Formula  System  Method  Remark  Result
bare β-Si3N4(10-10)  surface N atom (bonded to H and 2 Si; donating an H bond to N; level with the adsorbate-free surface's top heavy atom) beside reacted aniline (split into C6H6N (on Si) and H (on N)), coverage 0.76 per nm²  PBEsol ΔSCF on r2SCAN+rVV10 geometries  its lab check passed, but had no case like this; other products may be lower  N 1s core ionization energy (relative to the vacuum level of the surface with no adsorbate, calibrated using one experimental peak) 403.37 eV; N 1s CLS relative to the substrate component -0.29 eV
bare AlN(10-10)  surface N atom (bonded to 3 Al, and to Hf of the adsorbate; 0.1 Å above the adsorbate-free surface's top heavy atom) beside intact adsorbed Hf(NEtMe)4, coverage 0.59 per nm²  HSE06 ΔSCF on r2SCAN+rVV10 geometries  its lab check passed, but had no case like this; partly dissociated, with a bond stretched by over 18%; at best metastable, as a reacted form is lower  N 1s core ionization energy (relative to the vacuum level of the surface with no adsorbate, calibrated using one experimental peak) 401.55 eV; N 1s CLS relative to the substrate component 0.43 eV
amorphous Al2O3 with 7.2 OH per nm²  N atom (bonded to C and Mo; accepting an H bond from O; one of 2 alike) of intact adsorbed Mo(NtBu)2(NMe2)2, coverage 0.45 per nm²  HSE06 ΔSCF on r2SCAN+rVV10 geometries  its lab check passed, but had no case like this; one small patch, and a learned potential made the glass; the surface is metastable, as it has a lower form; at best metastable, as a reacted form is lower; a bond of the surface opens  N 1s core ionization energy (relative to the vacuum level of the surface with no adsorbate, calibrated using one experimental peak) 402.96 eV
amorphous HfO2 surface at a coverage of 6.7 F atoms per nm²  N atom (bonded to H and 2 C, and to Hf of the surface; donating an H bond to F) of intact adsorbed HNMe2, coverage 0.84 per nm²  PBEsol ΔSCF on r2SCAN+rVV10 geometries  its lab check passed, but had no case like this; one small patch, and a learned potential made the glass; the surface is metastable, as it has a lower form; a bond of the surface opens  N 1s core ionization energy (relative to the vacuum level of the surface with no adsorbate, calibrated using one experimental peak) 405.84 eV
F-covered Si(100)-p(2×1) with all dimers doubly occupied (one F per dimer Si)  N atom (in C2H6N; bonded to 2 C, and to Si of the surface) of reacted HfCp(NMe2)3 (split into C9H17FHfN2 (with F from the slab, with no bond to the surface) and C2H6N (on Si)), coverage 0.85 per nm²  HSE06 ΔSCF on r2SCAN+rVV10 geometries  its lab check passed, but had no case like this; other products may be lower  N 1s core ionization energy (relative to the vacuum level of the surface with no adsorbate, calibrated using one experimental peak) 404.03 eV